Compound; System; Functional; Remark; Areal density of contacts from the film's Zr to the electrode's O [per nm²]; Shortest length of contacts from the film's Zr to the electrode's O [Å]; Mean length of contacts from the film's Zr to the electrode's O [Å]; Areal density of contacts from the film's Zr to the electrode's Ir [per nm²]; Shortest length of contacts from the film's Zr to the electrode's Ir [Å]; Mean length of contacts from the film's Zr to the electrode's Ir [Å]
ferroelectric o-phase (Pca21) Hf₀.₅Zr₀.₅O₂ (001) layer between two grounded O-terminated IrO₂ (100) contacts; 8 cation planes thick, ordered alloy, rutile IrO2 strained to fit the film, abrupt single-domain model, polarization counted from cubic fluorite, with 1 O added for each outermost cation at its top interface, polarized toward the top interface, at the interface that the polarization points away from; r2SCAN+rVV10; not checked against measurements; 5.0; 2.24; 2.43; 6.3; 2.98; 3.36